PBE0-D3(BJ)//ωB97X-D3(BJ) predicts that gaseous Mo(EtCp)2H2 (name: bis(ethylcyclopentadienyl)dihydridomolybdenum) (remark: not checked against measurements) has a vertical ionization energy of 6.07 eV and an adiabatic ionization energy of 5.87 eV.
transition-state theory on HSE06-D3(BJ)//r2SCAN+rVV10 gives the reaction SiMe2(NMe2)2 → SiMe2(NMe2)* + NMe2* (SiMe2(NMe2)2 = bis(dimethylamino)dimethylsilane) on amorphous TiO2 with 4.1 OH per nm² (1.46 nm² cell, gas at 10 Pa) (remark: r2SCAN+rVV10 missed its lab check on sticking probabilities; a lower path may exist; one patch of a glass that a learned potential made; with estimated vibrations) a log10 of the rate constant of the reaction from the adsorbed state in s⁻¹ (250 °C) of 1.6.